With r²SCAN+rVV10, we obtain for a surface O atom (bonded to 4 Hf; 2.9 Å below the adsorbate-free surface's top heavy atom) beside reacted B2H6 (split into BH2 (on Hf and O) and BH4 (on Hf)) on bare monoclinic HfO2(001) (coverage 0.95 per nm²) (remark: the surface is metastable, as it has a lower form; other products may be lower) a distance from O to its nearest bonded Hf neighbour of 2.08 Å and a d_max(O–Hf) of 2.74 Å.